| compound | system | theory | remark | result |
|---|---|---|---|---|
| clean, 2×1-reconstructed (001) face of silicon | band of the Ge-B stretch of BH2 bonded to two Ge (the higher in wavenumber of 2 such; one mode per cell) at the reacting site after the step BH3(g) → BH2* + H* (at the two atoms of one dimer (bare Ge and bare Ge)), cell covering 2.4 square nanometres | r2SCAN+rVV10 | not checked against measurements; the product may have lower forms | integrated IR absorption intensity per cell, polarised along the surface normal 0.1 km/mol |
| amorphous SiO₂ surface with 4.1 OH groups per nm² | band of the N-C stretch of CH2 bonded to C and N (mixed with the rock of CH3 bonded to C; C-C stretch of CH3 bonded to C; the 3rd highest in wavenumber of 3 such; one mode per cell) at the reacting site before the step O-H* + O-Hf(NEtMe)3* → (O)2Hf(NEtMe)2* + HNEtMe (earlier: Hf(NEtMe)4 binds at O-H and loses NEtMe as HNEtMe), cell covering 1.5 square nanometres | r2SCAN+rVV10 | not checked against measurements; one small patch, and a learned potential made the glass | integrated IR absorption intensity per cell, polarised along the surface normal 0.4 km/mol |
| β-Si₃N₄(0001) surface terminated with 6.0 NH₂ and 6.0 NH per nm² | band of the N-H stretch of weakly hydrogen-bonded NH bonded to Hf and Si (one mode per cell) at the reacting site after the step N-Hf(NH2)(NMe2)2* + NH3 → N-Hf(NH2)2(NMe2)* + HNMe2 (earlier: Hf(NMe2)4 binds at N-H and loses NMe2 as HNMe2, then NH3 replaces the grafted group's NMe2 with NH2, releasing HNMe2), cell covering 1.5 square nanometres | DFT-PBEsol | not checked against measurements; another conformer than in r2SCAN+rVV10; the product may have lower forms; rough, from few k-points | IIR per cell (in-plane, x + y) 90 km/mol |